Relaxed structures from a DFT study of an N vacancy near the interface of amorphous Al2O3 on amorphous Si3N4

They can include metastable forms and reference structures, such as a clean host or a free molecule. Learned potentials proposed many of the starting structures, and made any amorphous part.

A periodic cell (Al104N143O156Si108, charge -1), relaxed in HSE06:
511
Lattice="11 11 0 -11 11 0 0 0 22.616" pbc="T T T"
Si 0.863 6.183 0.129
O 0.115 4.717 0.213
Si -5.162 12.134 0.241
Si 5.817 12.122 0.219
N -4.382 13.677 0.228
N 6.562 13.664 0.173
O 0.113 15.741 0.236
N 4.482 15.84 0.223
Si 0.883 17.199 0.154
N 4.529 4.844 0.267
N -0.252 1.913 0.4
N -0.292 12.914 0.416
N 0.137 21.225 0.447
O -0.016 7.496 0.49
N 0.088 10.21 0.451
O 0.01 18.521 0.506
Si -0.898 8.857 0.73
Si 5.945 15.173 0.709
Si -0.863 19.887 0.718
N 2.292 3.223 0.77
Al -8.979 9.895 0.764
Al 1.977 9.886 0.762
N 2.266 14.213 0.782
Si -5.002 15.199 0.764
Al -2.17 2.358 0.966
Al -2.223 13.362 0.969
O -2.411 11.557 1.127
O 8.606 11.557 1.085
Si -7.82 12.749 1.078
Si 3.143 12.726 1.076
N 2.184 6.025 1.169
N 2.206 17.05 1.187
Si 3.152 4.617 1.27
N -9.021 11.616 1.324
N 1.929 11.607 1.326
Si 3.13 15.611 1.267
Si 3.287 7.315 1.423
N 6.907 9.131 1.393
N -4.122 9.151 1.422
Si 3.344 18.32 1.423
Si 0.315 0.653 1.511
Si 0.261 11.632 1.524
N -2.257 5.949 1.621
N -2.238 17.046 1.668
N -4.949 11.588 1.828
N 6.07 11.576 1.802
N -8.472 8.691 2.033
N 2.475 8.68 2.029
Si -3.524 10.704 2.011
Si 7.504 10.708 1.983
N -1.492 8.897 2.293
N 6.36 15.617 2.279
N -4.575 15.667 2.342
N -1.491 19.994 2.268
N -6.259 6.992 2.39
N 4.687 7.001 2.385
Si 5.844 8.352 2.526
N 4.022 12.862 2.543
Si -2.938 4.685 2.649
Si -5.062 8.313 2.599
N -6.969 12.897 2.56
Si -2.363 18.504 2.622
N -2.159 3.143 2.661
Si -2.181 7.309 2.679
N -2.18 14.167 2.683
Si -2.861 15.748 2.672
N 3.669 4.505 2.964
Si 4.888 11.397 3.042
N 3.646 15.474 2.955
N -0.068 0.341 3.144
N 4.814 9.59 3.114
Si -6.126 11.402 3.077
Si 5.095 5.47 3.171
N -6.128 9.56 3.202
N -0.108 11.276 3.154
Si 5.08 16.432 3.155
N 7.076 7.485 3.349
N -3.777 7.416 3.389
Si -7.785 9.302 3.48
Si 3.174 9.284 3.477
Si -1.327 10.058 3.599
Si 9.704 10.149 3.586
N -2.916 10.761 3.646
N 8.093 10.787 3.629
Si 3.344 13.927 3.709
Si -7.658 13.969 3.718
N 2.827 10.949 3.898
N -8.136 10.99 3.892
N 1.629 2.62 3.964
N -1.19 6.896 3.957
N 1.661 13.486 3.978
Si 1.3 11.812 4.059
Si -9.675 11.919 4.059
N 0.341 15.921 4.135
N -1.539 18.214 4.052
Si -2.197 3.2 4.441
N -2.851 4.84 4.376
Si -2.146 14.098 4.439
Si 0.435 6.262 4.527
N 5.608 11.725 4.543
N -2.581 15.973 4.452
N -5.382 11.744 4.561
Si -3.745 6.289 4.722
Si -0.866 16.823 4.695
Si -3.761 17.448 4.714
N -5.377 5.672 4.776
N -5.303 16.65 4.791
Si 0.619 3.768 4.985
Si -3.784 11.41 4.99
Si 7.222 11.46 4.966
Si 0.693 14.559 4.977
N -8.267 8.831 5.126
N 2.803 8.821 5.148
N -0.986 9.367 5.143
N -0.948 20.518 5.154
N -3.316 13.182 5.297
N 7.693 13.178 5.299
N -7.003 13.807 5.346
N 4.009 13.801 5.337
Si -1.508 7.693 5.428
N -0.8 2.897 5.496
N -0.774 13.779 5.494
Si -8.281 10.53 5.585
Si 2.71 10.505 5.598
Si -1.664 18.993 5.591
N 1.125 11.191 5.674
N -9.829 11.286 5.671
Si -6.11 12.417 5.901
Si 4.886 12.405 5.889
N -3.196 7.33 5.999
N -3.362 18.492 6
N -0.366 6.735 6.154
N -0.746 17.694 6.21
N -3.784 10.247 6.332
Si -0.158 10.327 6.332
N 7.217 10.329 6.337
Si -0.111 21.448 6.345
Si 5.216 5.534 6.425
Si 5.165 16.531 6.399
N 1.484 3.81 6.517
Si 2.98 7.825 6.494
N 1.481 14.723 6.514
Si 2.946 18.854 6.484
N -7.186 11.3 6.618
N 3.796 11.312 6.614
Si 3.147 3.47 6.69
N -6.388 7.239 6.703
N 4.667 7.242 6.735
Si 3.152 14.441 6.689
Si -3.805 13.899 6.81
Si 7.176 13.914 6.793
Si -3.707 8.58 7.038
N -1.281 11.46 7.012
N 9.757 11.544 7.031
Si -0.962 2.22 7.144
N 3.813 4.959 7.078
Si 7.196 8.694 7.083
N 3.764 15.955 7.053
N -4.944 12.642 7.183
N 6.038 12.655 7.178
Si -0.963 13.123 7.158
N 6.263 15.39 7.242
N 1.841 17.75 7.238
N -4.694 15.385 7.257
N 1.929 6.769 7.372
Si 8.383 10.725 7.528
Si 0.249 6.552 7.647
N 0.462 9.41 7.638
Si -2.66 10.665 7.559
Si 0.164 17.51 7.572
N 0.464 20.443 7.608
N 8.808 9.025 7.651
N -2.385 2.895 7.818
N -7.794 8.992 7.843
N -2.242 9.007 7.792
N -2.364 13.86 7.824
N 3.233 9.001 7.854
N -7.522 13.539 8.116
N 3.486 13.532 8.124
Si 0.864 14.917 8.136
Si 0.887 3.962 8.152
Si -6.423 7.997 8.223
Si 4.59 8.012 8.249
Si -7.475 11.848 8.212
Si 3.528 11.839 8.217
Si 2.924 16.843 8.242
Si 3.001 5.833 8.305
N 0.265 2.41 8.462
N -0.289 5.104 8.504
N -4.785 8.378 8.521
N 0.25 13.364 8.473
N -0.309 16.078 8.476
N 6.212 8.451 8.57
Si -0.828 8.873 8.644
Si 1.847 9.646 8.633
Si -9.161 9.663 8.623
Si -0.822 19.879 8.605
N -8.954 11.332 8.811
N 2.056 11.319 8.831
Si -4.733 12.132 8.827
Si 6.269 12.13 8.811
N -0.331 7.383 9.034
N 7.629 11.069 9.038
Si -4.945 15.08 9.028
Si 6.032 15.079 9.012
N -0.327 18.378 8.967
N 2.169 4.606 9.107
N -3.388 11.076 9.065
N 2.136 15.6 9.072
N 3.894 6.894 9.425
N -6.234 11.508 9.371
N 4.779 11.488 9.366
N 3.826 17.886 9.378
Si -2.714 3.261 9.469
Si -2.697 14.245 9.477
Si 3.277 3.426 9.599
N -3.501 4.83 9.569
N -4.293 13.569 9.572
N 6.697 13.569 9.564
Si 3.261 14.438 9.587
N -3.476 15.822 9.584
Si 1.188 1.553 9.665
Si 1.194 12.536 9.683
Si -0.406 6.032 9.987
N -1.044 9.835 9.986
N -6.318 15.318 10.002
N 4.666 15.32 9.995
Si -0.406 17.044 9.952
N -1.069 20.812 9.96
Si -4.777 8.439 10.252
Si 6.217 8.456 10.301
N 1.638 9.154 10.277
N 1.617 20.162 10.258
Si -2.594 10.337 10.427
Si 8.401 10.353 10.424
N 2.355 2.438 10.631
N 2.349 13.454 10.63
Al -7.913 8.135 10.674
Al 3.105 8.133 10.707
N -1.65 3.089 10.809
O -4.696 6.756 10.847
N -6.271 9.113 10.807
N -1.646 14.068 10.825
Si -3.348 5.733 10.905
O 6.332 6.766 10.861
N 4.732 9.123 10.873
Si -6.398 10.853 10.928
Si 4.603 10.868 10.936
Si -3.315 16.747 10.906
O -1.766 17.188 10.934
Si 0.313 21.066 10.945
N 0.282 0.854 10.967
Al 4.595 5.82 11.046
O -1.773 6.11 10.978
Si 0.335 10.059 10.969
N 0.306 11.85 11.006
Al 4.564 16.827 11.018
O 0.731 5.925 11.099
O 0.728 16.933 11.067
N -3.5 9.044 11.179
N 7.5 9.073 11.203
Si -1.148 1.625 11.559
Si -1.144 12.601 11.573
N -2.325 11.427 11.684
N 8.669 11.454 11.667
O -7.718 11.094 11.936
O 3.281 11.114 11.94
O 3.439 17.925 11.931
O 3.461 6.915 11.959
N -5.308 11.44 12.112
N 5.693 11.46 12.114
Al -8.342 12.75 12.309
Al 2.656 12.767 12.31
Al -1.75 4.066 12.381
O -3.357 4.968 12.441
O 0.022 9.587 12.44
Al -1.763 15.009 12.418
O -3.322 15.985 12.445
O -0.002 20.602 12.417
O 4.978 5.167 12.809
Al 0.954 5.809 12.794
O 4.951 16.2 12.803
Al 0.944 16.809 12.765
Al -3.637 11.312 12.887
Al 7.364 11.317 12.878
Al -3.692 8.471 12.958
Al 7.307 8.475 12.974
O -7.008 13.766 13.085
O 3.996 13.781 13.084
O -1.153 2.356 13.171
O -1.175 13.334 13.189
O -0.432 4.733 13.277
O -0.428 15.714 13.256
O 1.988 4.438 13.362
Al -6.264 10.244 13.37
Al 4.733 10.255 13.367
Al -5.648 12.754 13.425
Al 5.356 12.766 13.428
O 1.99 15.453 13.352
Al -6.687 7.249 13.462
O -4.823 7.249 13.476
Al 4.311 7.275 13.49
O 6.172 7.25 13.486
O 1.437 1.699 13.708
O 1.161 7.196 13.738
Al -1.06 9.735 13.706
O 1.439 12.714 13.719
O 1.126 18.194 13.72
Al -1.059 20.731 13.704
Al -4.51 5.498 13.813
O -2.117 8.277 13.797
Al -4.501 16.498 13.823
O -2.118 19.277 13.807
Al 0.611 3.354 13.905
Al 3.685 4.406 13.936
O -7.054 8.858 13.902
O 3.942 8.88 13.933
O -4.372 9.856 13.88
O 6.624 9.863 13.88
O -3.915 12.782 13.922
O 7.091 12.782 13.924
Al 0.633 14.37 13.916
Al 3.682 15.415 13.937
O 8.751 10.916 14.245
O -2.25 10.916 14.259
O -6.515 11.583 14.473
O 4.481 11.597 14.47
O 3.824 6.175 14.784
Al -2.196 12.717 14.842
Al 8.801 12.719 14.835
O 3.814 17.177 14.78
O 0.271 9.871 14.898
O 0.276 20.862 14.886
Al 0.88 8.21 15.034
Al -10.002 11.534 15.047
Al 0.878 19.199 15.028
O -3.136 5.972 15.081
Al 0.998 11.541 15.054
O 5.954 15.284 15.143
O -3.131 16.977 15.092
O -5.032 15.29 15.162
Al -2.185 7.427 15.394
Al -2.182 18.431 15.404
O -2.253 3.422 15.493
Al -3.527 10.266 15.549
Al 7.473 10.27 15.544
O -2.25 14.424 15.496
O -0.499 1.255 15.706
O 0.553 3.559 15.684
O 3.397 3.69 15.662
O -0.495 12.269 15.717
O 0.556 14.577 15.69
O 3.386 14.688 15.656
O -0.478 7.4 15.959
O -0.475 18.399 15.97
O -8.663 11.128 16.105
O 2.337 11.126 16.108
Al -3.536 4.571 16.176
Al 3.095 6.763 16.242
O 2.193 8.283 16.212
Al -6.737 11.259 16.192
Al 4.261 11.254 16.187
Al -3.525 15.577 16.192
Al 3.098 17.768 16.239
O 2.198 19.287 16.197
O -2.898 8.773 16.326
O 8.101 8.778 16.332
O -4.965 10.694 16.434
O 6.031 10.697 16.417
O -2.833 11.871 16.431
O 8.166 11.867 16.427
Al -6.042 14.469 16.505
Al 4.949 14.46 16.496
Al -0.931 3.572 16.647
O 1.745 5.681 16.581
O 1.75 16.689 16.599
Al 1.973 3.931 16.679
Al -0.928 14.568 16.654
Al 1.977 14.936 16.693
O -6.114 12.764 16.874
O 4.873 12.758 16.882
Al 0.163 6.29 17.181
Al 0.161 17.288 17.192
O -1.217 5.186 17.331
Al -8.67 9.724 17.267
Al 2.329 9.725 17.275
Al -4.383 12.304 17.289
Al 6.608 12.294 17.282
O 6.805 14.188 17.339
O -1.221 16.183 17.337
Al -1.089 11.809 17.36
Al 9.908 11.809 17.354
O -4.18 14.192 17.36
O -4.216 5.669 17.553
O -7.017 10.118 17.586
O 3.985 10.112 17.586
O -4.205 16.672 17.571
O 4.144 17.825 17.65
O 4.143 6.813 17.655
O -1.404 2.489 17.965
O -1.433 10.187 18.043
O -1.409 13.489 17.974
O 9.556 10.193 18.058
O -6.448 15.15 18.1
O 4.535 15.156 18.081
Al -5.159 6.969 18.224
Al 5.838 6.967 18.234
Al -2.794 8.955 18.216
Al 8.197 8.958 18.222
O 1.5 3.419 18.303
O -4.646 8.605 18.29
O 6.35 8.604 18.3
O 1.49 14.415 18.308
O 0.479 0.804 18.357
O 0.475 11.804 18.366
O 1.337 9.275 18.612
Al -5.584 10.099 18.633
Al 5.401 10.092 18.649
O 1.334 20.27 18.599
Al -4.694 15.323 18.75
Al 6.297 15.321 18.73
O 0.82 6.437 18.793
O -2.042 7.431 18.807
O -4.303 11.389 18.839
O 6.692 11.368 18.83
O 0.806 17.44 18.809
O -2.039 18.44 18.819
Al 3.651 6.221 19.299
Al -0.039 10.283 19.285
Al 3.651 17.224 19.291
Al -0.031 21.287 19.28
Al 1.473 1.91 19.415
Al -1.835 5.761 19.369
Al 1.459 12.913 19.427
Al -1.831 16.769 19.383
Al -1.797 3.147 19.526
Al -1.797 14.149 19.534
O -3.096 4.454 19.581
Al 3.998 14.367 19.64
O -3.092 15.463 19.607
O -7.739 12.792 19.698
O 3.245 12.791 19.703
Al -6.987 14.37 19.659
O -0.665 4.471 19.757
O -5.64 6.159 19.826
O 5.362 6.158 19.838
O -0.667 15.475 19.767
Al 1.091 4.803 19.905
Al 1.259 7.818 19.855
Al 1.087 15.812 19.93
Al 1.267 18.821 19.859
O 2.937 4.789 19.974
O 3.072 7.717 19.997
O -2.991 9.447 20.046
O 2.93 15.793 19.962
O 3.078 18.723 19.995
O 7.999 9.44 20.072
O -6.485 10.165 20.158
O 4.493 10.158 20.168
O -5.304 14.426 20.199
O 5.685 14.411 20.163
Al -3.111 11.277 20.305
Al 7.89 11.276 20.296
O 8.095 13.066 20.327
O -0.159 8.769 20.392
O -2.893 13.079 20.369
O -0.143 19.78 20.399
O -1.219 11.254 20.454
O 9.788 11.252 20.457
Al -1.814 8.174 20.6
Al -1.794 19.182 20.603
O -9.597 11.519 20.695
O 1.385 11.524 20.709
O 1.036 3.133 20.899
O 1.017 14.14 20.919
Al -7.673 11.349 20.967
Al 3.296 11.337 20.97
O 1.124 6.306 21.14
O -1.944 6.437 21.073
O -1.927 17.452 21.087
Al -6.896 8.707 21.176
Al 4.08 8.7 21.186
Al -3.782 14.405 21.229
Al 7.199 14.375 21.201
O 1.133 17.313 21.159
O -5.082 8.097 21.468
O 5.902 8.098 21.477
Al -0.06 0.499 21.701
Al -0.081 11.499 21.712
Al -5.681 6.335 21.843
O 6.735 11.047 21.785
O -4.252 11.051 21.808
Al 5.323 6.342 21.863
O -8.12 9.771 21.891
O 2.836 9.751 21.887
O -2.225 3.694 22.237
O -4.192 5.233 22.171
Al -3.962 9.229 22.238
Al 7.052 9.238 22.192
O -4.164 16.267 22.218
O -2.158 8.772 22.28
O -2.214 14.739 22.278
O -2.13 19.785 22.281
N -6.805 12.212 22.405
N 4.162 12.173 22.414
Al -2.325 5.448 22.497
O 3.907 7.446 22.498
O -7.075 7.455 22.489
Al -2.288 16.49 22.532
Si 0.799 3.24 22.556
Si 0.769 14.243 22.579
